First-principles data

MACE-MPA-0 (machine-learned potential) gives B1 LiH (+3% uniaxial strain along [110], other dimensions held) a wavenumber of the lowest-lying optical phonon at the Brillouin zone centre (negative if imaginary) of 612.6 cm-1. PET-MAD-S 1.6+D3(BJ) (machine-learned potential) predicts that rhombohedral Al4C3 (+4.5% biaxial strain in the (0001) plane) has a wavenumber of the lowest-lying optical phonon at the Brillouin zone centre (negative if imaginary) of 174.3 cm-1. Stillinger-Weber (force field) gives Zn3SeTe2 (space group Imm2) a wavenumber of the lowest-lying optical phonon at the Brillouin zone centre (negative if imaginary) of 76.50 cm-1. PET-MAD-S 1.6 (machine-learned potential) gives ordered Ge0.5Sn0.5O2 (space group P21/c) (-0.8% biaxial strain in the (001) plane) a wavenumber of the lowest-lying optical phonon at the Brillouin zone centre (negative if imaginary) of 136.7 cm-1. In experiments on CaF2 (Fm-3m), the electronic permittivity is 2.06 (fluorite, above 10^12 Hz) and the refractive index is 1.43 (fluorite, at 1000 nm). In experiments on CaF2 (Fm-3m), the size of the birefringence is 0.0025 (evaporated film, from columnar microstructure, optic axis normal to film). AM05 gives CaF2 (space group Fm-3m) a wavenumber of the lowest-lying optical phonon at the Brillouin zone centre (negative if imaginary) of 237.6 cm-1, a ⟨ε∞⟩ of 2.297, an orientationally averaged refractive index in the long-wavelength limit of 1.516 and an optical anisotropy Δn (ne − no) of 0.000. LDA predicts that Hg4ICl7 (space group Pm) has a wavenumber of the lowest-lying optical phonon at the Brillouin zone centre (negative if imaginary) of -76.19 cm-1. SevenNet-0 (machine-learned potential) predicts that ordered LiTa0.5Nb0.5O3 (space group C2) has a wavenumber of the lowest-lying optical phonon at the Brillouin zone centre (negative if imaginary) of 26.66 cm-1. PET-OMat-S (machine-learned potential) gives CoRhAl6 intermetallic (space group P-6m2) a wavenumber of the lowest-lying optical phonon at the Brillouin zone centre (negative if imaginary) of 95.16 cm-1. PET-OMAD-S (machine-learned potential) gives Al2O3 (space group R3m) a wavenumber of the lowest-lying optical phonon at the Brillouin zone centre (negative if imaginary) of 223.0 cm-1. PBE gives lead tantalum oxide (PbTaO3) (space group Pm-3m) a wavenumber of the lowest-lying optical phonon at the Brillouin zone centre (negative if imaginary) of 52.61 cm-1. PBEsol predicts that ordered Hg0.5Zn0.5S (space group P3m1) (at 1 GPa) has a wavenumber of the lowest-lying optical phonon at the Brillouin zone centre (negative if imaginary) of 34.44 cm-1. PET-MAD-S 1.6 (machine-learned potential) predicts that fluorite-type NiSi2 has a wavenumber of the lowest-lying optical phonon at the Brillouin zone centre (negative if imaginary) of 324.8 cm-1. PET-MAD-S 1.6 (machine-learned potential) gives SrLi4CTe (space group R3m) a wavenumber of the lowest-lying optical phonon at the Brillouin zone centre (negative if imaginary) of 63.27 cm-1. PBEsol gives OsAl2 intermetallic (space group I4/mmm) a wavenumber of the lowest-lying optical phonon at the Brillouin zone centre (negative if imaginary) of 252.2 cm-1. PBEsol predicts that wurtzite CdO (space group P63mc) (+3% biaxial strain in the (11-20) plane) has a wavenumber of the lowest-lying optical phonon at the Brillouin zone centre (negative if imaginary) of 50.47 cm-1. LDA predicts that AlBNP (space group P-6m2) has a wavenumber of the lowest-lying optical phonon at the Brillouin zone centre (negative if imaginary) of 52.59 cm-1.